Compound	Symmetry	System	Theory	Calculated energy gap [eV]
NbMoCo2Si2	Pmn21	-	hybrid DFT (HSE06)	0.0
Mg₂HgS₃(010) surface	Fdd2	6.1 Å thin film	hybrid DFT (HSE06)	3.3
BeHg₃S₂Te₂	Cm	-	DFT (LDA)	0.0
AgAl₃As₂Te₂	P4̄m2	-	HISS	1.8